Calculated properties

Task: estimate the DFT-PBEsol result for KTaAs2 (space group I-42d) (-0.8% biaxial strain in the (001) plane).
Answer: theoretical smallest direct gap 0.698 eV

Q: What does evGW0@r2SCAN give for the sodium scandium ruthenium hydride NaScRuH<sub>6</sub> (space group F-43m, #216) (cell parameters taken from NaYRuH<sub>6</sub>)?
A: The theoretical smallest direct gap is 3.761 eV.